According to r2SCAN meta-GGA, the (12-34) facet of Mg5NbRh6 intermetallic (No. 164) has a γ_surf of 2.04 J m-2.
At the r²SCAN+rVV10 level, Pd2Se3 (Pmmn) shows an E_exf of 19.4 meV/Å^2 and an E_exf (no vdW term) of 3.74 meV/Å^2.
According to r2SCAN meta-GGA, a (101)-oriented La5Te5S2 surface (No. 12) has a H2O adsorption energy ΔE_ads in the molecular state from r2SCAN of -0.83 eV.
According to r2SCAN meta-GGA, an isolated Zn solute atom in A15 Nb3Ge has a Zn solution enthalpy of -0.11 eV, a Zn solution enthalpy at saturation of 0.27 eV and a relaxation volume of the Zn solute of 0.3 Å3.
According to r2SCAN meta-GGA, Mg6SiO8 (No. 225) has a G-modulus of 121 GPa and an elastic modulus (E) of 289 GPa.
At the RPBE level, the (001) facet of nickel molybdenum telluride NiMo6Te8 (No. 1) shows a ΔE_H (RPBE) of 0.30 eV, an OH adsorption energy using the revised PBE functional of Hammer, Hansen and Nørskov of 0.172 eV and a RPBE-calculated ΔE_ads(H) − ΔE_ads(OH) of 0.13 eV.
According to r2SCAN meta-GGA, Nb3Mo3AlSn intermetallic (No. 146) (remark: 39% if the elements aren't told apart) has an area fraction of the dominant facet family in the Wulff shape of 17 %.
At the r2SCAN meta-GGA level, the (001) facet of calcium tungsten oxide Ca3WO6 (No. 14) shows a γ_surf of 1.14 J m-2.